Calculated properties

Within r2SCAN+rVV10, an O dangling bond (backed by one Si) with added H near the interface of amorphous SiO2 on monolayer MoS2 (at a depth of 0.8 Å in amorphous SiO₂ from interface 2) (remark: one site in one model; a lower structure may be missing; the same calculation in HSE06 missed its lab check) is found to have a binding energy (positive if bound) relative to interstitial H 5.1 Å into the amorphous SiO2 (Fermi level at mid-gap of monolayer MoS2) of 3.31 eV and a binding energy (positive if bound) relative to interstitial H 5.1 Å into the amorphous SiO2 (Fermi level at the CBM of monolayer MoS2) of 3.04 eV.